First-principles data

CaAl2GeO6 (C2/c); r2SCAN; cell volume per atom: 12 Å³/atom
Sc4GeC2Bi (P-6m2); r2SCAN; unscreened Drude plasma frequency ħω_p: 4.58 eV; minimum unscreened plasma energy over polarizations: 1.23 eV; lowest bulk plasmon energy: 13.10 eV; plasmonic FOM (−Re ε/Im ε) at 633 nm: 0.02; absorptance averaged over the solar spectrum in the opaque limit: 47 %; daylight transmission at 10 nm thickness: 32 %